{"compound": "MgS0.875Te0.125/Zn0.5Cd0.5Se on Zn0.875Cd0.125Se(001)", "method": "HSE06 + SOC", "ΔEc (Zn0.5Cd0.5Se relative to MgS0.875Te0.125) [eV]": -1.02, "ΔEv (MgS0.875Te0.125 relative to Zn0.5Cd0.5Se) [eV]": -0.689, "calculated band gap of MgS0.875Te0.125 [eV]": 3.43, "calculated band gap of Zn0.5Cd0.5Se [eV]": 1.72}
{"compound": "KBr(100)/InSb(100)", "method": "r2SCAN+rVV10 with HSE06 band edges", "ΔEv (KBr relative to InSb) [eV]": -3.28, "ΔEc (KBr relative to InSb) [eV]": 2.15}